PBE predicts that PbS₂Zn (R3̄m) has a volume per atom of 22 Å³/atom.